When the Mg-doped Σ9 (221)[1$\bar{1}$0] symmetric tilt grain boundary in fcc Rh (on Rh sites, solute coverage 2.31 atoms/nm²) is calculated with r²SCAN, the nearest-neighbour Mg–Rh spacing (minimum) is 2.69 Å, the net atomic charge of the Mg solute from Bader analysis is 1.62 e and the dilation normal to the GB plane relative to the clean GB is 0.02 Å.